First-principles data

TiPt2S2Se4 (P-3m1), I substituting for Se (site 1 of 2), 1 in 16
functional: r2SCAN+D3(BJ)
density of states within about 0.4 eV of the Fermi level: 0.410 states/eV per atom

Y5Si3 (I4/mcm)
functional: vdW-DF-C09
density of states within about 0.4 eV of the Fermi level: 1.103 states/eV per atom

Ca8Sb5Te (I-4), neutral point defect V_Sb (site 2 of 2), 28-atom simulation cell
functional: HSE06 hybrid DFT
remark: doubtful: the average over energy may be far from the value at the Fermi level itself, and can even change the other way
density of states within about 0.4 eV of the Fermi level: 0.102 states/eV per atom

LaFeGe2 (P21/m)
functional: r2SCAN meta-GGA
density of states within about 0.4 eV of the Fermi level: 0.543 states/eV per atom